When a Zn atom (bonded to 4 O; 3.51 Å from the defect) at an O vacancy (charge 0; the missing O was bonded to 1 In and 2 Ga; nearest metals Ga at 1.9 Å, In at 2.2 Å, Ga at 3.0 Å, In at 3.0 Å and Zn at 3.5 Å) in amorphous InGaZnO4 is calculated with HSE06 on r2SCAN geometries (remark: such values missed their lab check; a learned potential made the glass; includes a lasting rearrangement of the glass), the ⁶⁷Zn C_Q is 17.8 MHz.